Within r²SCAN, Zn4Rh3MgSr2 (P-4m2) is found to have a Sr 4d PDOS at E_F (states/eV/Sr atom) of 0.41, a Rh 4d PDOS at E_F (states/eV/Rh atom) of 0.45 and a Zn 3d PDOS at E_F (states/eV/Zn atom) of 0.011.
Within r²SCAN, Ga6Co4La (P-6m2) is found to have a La 5d PDOS at E_F (states/eV/La atom) of 0.46, a La 4f PDOS at E_F (states/eV/La atom) of 0.11, a Co 3d PDOS at E_F (states/eV/Co atom) of 1.00, a Ga 4s PDOS at E_F (states/eV/Ga atom) of 0.045 and a Ga 4p PDOS at E_F (states/eV/Ga atom) of 0.26.
Pd2Ni2TiZr2As4 (Pm) was studied in r²SCAN, where its Zr 4d PDOS at E_F (states/eV/Zr atom) equals 0.20, its Ti 3d PDOS at E_F (states/eV/Ti atom) equals 0.34, its Ni 3d PDOS at E_F (states/eV/Ni atom) equals 0.14, its Pd 4d PDOS at E_F (states/eV/Pd atom) equals 0.074, its As 4s PDOS at E_F (states/eV/As atom) equals 0.004 and its As 4p PDOS at E_F (states/eV/As atom) equals 0.065.
Ag3Ba5 (I4/mcm) was studied in r²SCAN, where its Ba 5d PDOS at E_F (states/eV/Ba atom) equals 0.89 and its Ag 4d PDOS at E_F (states/eV/Ag atom) equals 0.026.